cubic CsPbBr3 [Pm-3m] / GGA-PBE / E_form: -1.40 eV atom⁻¹
NiVFeO4 [Cc] / PBE+U / volume: 11.1 Å³ per atom
In3Ga2P2As3 [R3m], -0.5% biaxial strain in the (0001) plane / r²SCAN+rVV10 / strain energy Es: 0.558 meV/atom / average of the two in-plane principal stresses (tension taken as positive): -0.726 GPa
TaWS4 [P-6m2] / PET-OMat-S (machine-learned potential) (remark: doubtful: it includes the strain energy of another functional's geometry) / E_form: -0.91 eV atom⁻¹
Sc3GaO6 [R3, No. 146], at a pressure of 20 GPa / r²SCAN+D3(BJ)-ATM / volume: 10.7 Å³ per atom
ordered Ge0.75Si0.25 [P-4m2, No. 115], -1% strain applied along the [001] axis / Tersoff (force field) (remark: without LO-TO splitting) / highest phonon wavenumber at q = 0 (without LO–TO splitting): 439 cm⁻¹
Co2OTe [P3m1], +2.4% uniaxial strain along [11-20] / GGA-PBEsol / mean ε_trans: -1.016 %
TaNb2P3 [Cm, No. 8], shear strain of +3% between the [001] and [010] directions / PET-OMat-S (machine-learned potential) / strain energy Es: 8.197 meV/atom / shearing stress (τ): 5.364 GPa